{"compound": "B-doped Σ7 (111) twist grain boundary in fcc Cu", "system": "at interstitial sites, 2.58 atoms nm⁻² of solute", "method": "LAK + Landauer transport", "remark": "the same calculation in r2SCAN missed its lab check on pure metals' clean boundaries; the solute changed the boundary's structure; may not be converged", "specific resistance added to the clean boundary's [fΩ m²]": 0.148, "specific resistance [fΩ m²]": 0.252, "mean electron reflection probability [%]": 22.0, "Landauer conductance per area [×10¹⁵ S/m²]": 0.8711}